compound  symmetry  functional  result
Y<sub>4</sub>ZrP<sub>5</sub>  I4/mmm  r2SCAN  reflectance (λ = 450 nm) 35 %; reflectance (λ = 550 nm) 37 %; reflectance (λ = 633 nm) 38 %; reflectance (λ = 650 nm) 37 %
SrY<sub>4</sub>Si<sub>3</sub>O<sub>13</sub>  P6<sub>3</sub>  r2SCAN  effective mass of conduction electrons within the a–b plane 13 m₀; electron mass parallel to the c-axis 1.2 m₀
Y<sub>4</sub>MgCr<sub>3</sub>O<sub>12</sub>  P-1  r²SCAN+U  bulk elastic modulus 192 GPa
Y5Al2Sb2  Cmce  r²SCAN+rVV10  Y-4d N(E<sub>F</sub>) per eV per Y atom 0.64; Al-3p N(E<sub>F</sub>) per eV per Al atom 0.11; Sb-5s N(E<sub>F</sub>) per eV per Sb atom 0.005; Sb-5p N(E<sub>F</sub>) per eV per Sb atom 0.033
La<sub>3</sub>AuZn<sub>3</sub>  Imm2  r2SCAN  L* (CIELAB colour) 84; CIELAB a* -1; b* value 8; C*<sub>ab</sub> 8
Fe<sub>2</sub>RuZnC  P4/mmm  r2SCAN  elastic shear modulus 95.9 GPa; elastic modulus (E) 247 GPa; Poisson's ratio 0.29; mass per unit volume 8.24 g/cm3; B 190 GPa; A^U 0.73
Cu<sub>2</sub>AuGeS<sub>4</sub>  I-42m  r2SCAN  average imaginary part of the interband relative permittivity (800–2500 nm) 5.6
KLiTiSe<sub>3</sub>  C2/c  r²SCAN+rVV10  calculated direct gap E<sub>g</sub>^dir 0.88 eV
Cs2NaHgF6  Fm-3m  r2SCAN  saturation magnetisation μ_0M_s 0.065 T; spin polarization ratio at the Fermi level -100 %
BaIrIn<sub>4</sub>  Pmma  r2SCAN  mean atoms-in-molecules (AIM) basin volume for Ba 28.0 Å^3; mean atoms-in-molecules (AIM) basin volume for Ir 25.4 Å^3; mean atoms-in-molecules (AIM) basin volume for In 25.1 Å^3
Rh3PdZn4  P4/mmm  r2SCAN  Drude plasma frequency 5.92 eV; rms band velocity at the Fermi level 6.97 ×10⁵ m/s; ρ·λ 10.3 ×10⁻¹⁶ Ω m²; minimum unscreened plasma frequency 4.98 eV; ħω_p (max) 6.34 eV; ρ × λ (best axis) 8.79 ×10⁻¹⁶ Ω m²
Na<sub>2</sub>LaBiTe<sub>4</sub>  P2/m  r²SCAN+rVV10  NN Bi–Te separation 3.16 Å; NN La–Te separation 3.21 Å; NN Na–Te separation 3.21 Å
HfPd<sub>2</sub>Au<sub>4</sub>  C2/m  r2SCAN  real dielectric function ε<sub>1</sub>(633 nm) -1.1; Im(ε) at 633 nm 27
Tl<sub>2</sub>TcI<sub>2</sub>Cl<sub>4</sub>  C2/m  r²SCAN+rVV10  electron effective mass 1.80 m₀
Ca2PdAg6  C2/m  r2SCAN  real dielectric function ε<sub>1</sub>(633 nm) -13; Im(ε) at 633 nm 7.3
NiPd<sub>6</sub>Ag  P4/mmm  r2SCAN  volume scaling exponent of the magnetic moment 1.09; B 170 GPa